With optB88-vdW, we obtain for Cu2HgSnS4 (110) (Pmn2_1, no. 31) (10.1 Å film) an ionization potential of 5.17 eV.

Calculations on Pt substituting for Si in Y5Si3 (P63/mcm) (1 in 12) with DFT (LDA) (remark: doubtful: it includes the strain energy of another functional's geometry) yield an energy of substitution of -0.05 eV.

With HLE17, we obtain for an As-for-Te substitution (next to 1 In and 2 Sb) in a sheet of BiInSb2Te6 (1 in 12) a computed largest gap near E_F of 0.425 eV and a computed energy of the lowest unoccupied state relative to the highest occupied state of 0.000 eV.

Calculations on LiRuO3 (001) (Pnma, no. 62) (10.0 Å film) with DFT-PBEsol yield an electron work function of 5.67 eV.

Calculations on the (010) surface of Cu2GeS3 (Fdd2) (16.7 Å film) with DFT (r2SCAN) yield a specific surface energy of 0.46 J/m².

With MACE-MPA-0 (machine-learned potential), we obtain for Pd2Au3In2 (C2/m, no. 12) a G_Hill of 19.35 GPa, an isotropic Young's modulus in the Voigt–Reuss–Hill (VRH) scheme of 54.70 GPa, a VRH Poisson's ratio of 0.413, a polycrystalline P-wave velocity of 3.119 km/s, a transverse sound velocity v_t of the polycrystalline aggregate of 1.198 km/s and a Θ_D (elastic) of 153.8 K.

With DFT (LDA), we obtain for a Zr-for-Ti substitution (site 1 of 2) in Ti4MoC5 (R-3m, no. 166) (25% Zr) a DOS near E_F (about ±0.4 eV) of 0.294 states/eV per atom.

Calculations on a Ge-for-Al substitution (site 6 of 8) in ordered AlAs0.125Sb0.875 (P3m1, no. 156) (1 in 32) with N12 (remark: doubtful: the moment doesn't fit the electron count, so bands are partly filled on this k-mesh) yield a total spin moment per cell of 0.554 μ_B and a largest local spin magnetic moment μ_spin of 0.070 μ_B.